Calculated properties

r²SCAN+rVV10 run on amorphous Al2O3 with 7.2 OH/nm², reaction O-H* + AlMe2(OiPr) → O-AlMe2* + iPrOH (AlMe2(OiPr) = isopropoxodimethylaluminium) at a full inhibitor layer of (dimethylamino)trimethylsilane (bound by SiMe3(NMe2) + H* → SiC3H9* + C2H7N; 2.7 per nm²), less one molecule per cell,, 1.11 nm² supercell (remark: one patch of a glass that a learned potential made; the slab has a lower form) finished: Bader charge of the reacting Al atom at the transition state = 2.47 e